With r2SCAN+rVV10, we obtain for W substituting for Nb in ferroelectric LiNbO3 [R3c] (1 in 8) (remark: doubtful) a total magnetic moment per cell of 0.333 Bohr magnetons and a maximum local spin moment of 0.158 Bohr magnetons. With GGA-PBE, we obtain for germanium substituting for phosphorus (GeP) in AlP [I-4m2] (-0.8% biaxial strain in the (001) plane, 1/27 doping) (remark: doubtful: the moment doesn't fit the electron count, so bands are partly filled on this k-mesh) a total magnetic moment per cell of 0.500 Bohr magnetons and a maximum local spin moment of 0.052 Bohr magnetons. With PBEsol+D3, we obtain for a neutral phosphorus vacancy (VP) (site 4 of 6) in InGa3Al2P6 [P3m1] (36-atom supercell) (remark: doubtful) a total magnetic moment per cell of 0.246 Bohr magnetons and a maximum local spin moment of 0.047 Bohr magnetons. With r²SCAN, we obtain for a neutral rubidium vacancy (VRb) in RbO3Cl [R3m] (35-atom supercell) a total magnetic moment per cell of 1 Bohr magnetons and a maximum local spin moment of 0.038 Bohr magnetons. Calculations on a neutral hafnium vacancy (VHf) (site 1 of 3) in Hf3ZrSe8 [P2/m] (24-atom supercell) with LDA (remark: doubtful) yield a total magnetic moment per cell of 0.000 Bohr magnetons. With GGA-PBEsol, we obtain for a neutral scandium vacancy (VSc) (site 1 of 4) in Sc7AlN8 [C2/m] (32-atom supercell) (remark: doubtful) a total magnetic moment per cell of 0.286 Bohr magnetons and a maximum local spin moment of 0.057 Bohr magnetons. With GGA-PBE, we obtain for a neutral hydrogen interstitial (H_i) in LiHS [Ama2] (48-atom supercell) a total magnetic moment per cell of 0.996 Bohr magnetons and a maximum local spin moment of 0.518 Bohr magnetons. With r²SCAN, we obtain for germanium substituting for nitrogen (GeN) (site 1 of 2) in beta-Sn3N4 (sublattice concentration 1/16) (remark: doubtful) a total magnetic moment per cell of 0.333 Bohr magnetons and a maximum local spin moment of 0.023 Bohr magnetons. Calculations on a neutral zirconium vacancy (VZr) in HfZrSi2O8 [I-4] (60-atom supercell) with r²SCAN yield a total magnetic moment per cell of 4 Bohr magnetons and a maximum local spin moment of 0.408 Bohr magnetons. Calculations on a neutral nickel-on-germanium antisite defect (NiGe) in Ni6GeSi [P4/mmm] (32-atom supercell) with GGA-PBEsol yield a total magnetic moment per cell of 3.486 Bohr magnetons and a maximum local spin moment of 0.665 Bohr magnetons. With revPBE+D3(BJ), we obtain for neutral interstitial copper (Cu_i) in scheelite-type KO4I (24-atom supercell) a total magnetic moment per cell of 1 Bohr magnetons and a maximum local spin moment of 0.416 Bohr magnetons. With LAK, we obtain for a neutral vanadium-on-yttrium antisite defect in wakefieldite (YVO4) (36-atom supercell) a total magnetic moment per cell of 2 Bohr magnetons and a maximum local spin moment of 1.855 Bohr magnetons. Calculations on a neutral aluminum-on-cobalt antisite defect (AlCo) in Mn2CoAl [F-43m] (32-atom supercell) with r²SCAN (remark: doubtful: the moment doesn't fit the electron count, so bands are partly filled on this k-mesh) yield a total magnetic moment per cell of 67.55 Bohr magnetons and a maximum local spin moment of 3.744 Bohr magnetons. Calculations on P substituting for O (site 3 of 3) in Na14Mn2O9 [P-3] (1 in 9) with AM05+U yield a total magnetic moment per cell of 9 Bohr magnetons and a maximum local spin moment of 4.291 Bohr magnetons. Calculations on P substituting for Ge (site 3 of 3) in GeSi3 [P3m1] (1 in 9) with GGA-PBEsol (remark: doubtful) yield a total magnetic moment per cell of 0.421 Bohr magnetons and a maximum local spin moment of 0.020 Bohr magnetons. With GGA-PBEsol, we obtain for a neutral magnesium-on-aluminum antisite defect (MgAl) in MgCdAl4O8 [F-43m] (28-atom supercell) a total magnetic moment per cell of 0.999 Bohr magnetons and a maximum local spin moment of 0.137 Bohr magnetons.